First-principles data

MACE-MPA-0 (machine-learned potential) gives rhombohedral MnCoNi₆ [R-3m, #166] a minimum optical phonon frequency ω_min at the Γ point (imaginary modes negative) of 94.43 cm⁻¹.
PBEsol predicts that orthorhombic KNaTaNbO₆ [Pmmm, #47] (under biaxial strain of -1.6% in the (100) plane) has an effective mass of electrons of 0.38 m₀.
PBEsol gives hexagonal ScAu₂ [P6/mmm, #191] (at a pressure of 3 GPa) an average DOS within approximately ±0.2 eV of the Fermi level of 0.795 states/eV per atom and a mean Fermi velocity ⟨v_F⟩ of 4.395 10⁵ m/s.
PBEsol predicts that rhombohedral magnesium germanium nitride [R-3m, #166] has a volume of 9.5 Å3/atom.
PBE predicts that a two-dimensional structure of HfSSe has a conduction band minimum below the vacuum level of 5.00 eV.
MACE-MPA-0 (machine-learned potential) gives trigonal CaMn₂PAs [P3m1, #156] (remark: without LO-TO splitting) a highest-frequency Γ mode without LO–TO splitting of 328 cm⁻¹.
HSE06@PBE predicts that HfSnS2Se2 [P3m1] has a calculated energy gap of 1.31 eV.
PBE predicts that Au [Fm-3m] has an average DOS within approximately ±0.2 eV of the Fermi level of 0.293 states/eV per atom and a mean Fermi velocity ⟨v_F⟩ of 13.28 10⁵ m/s.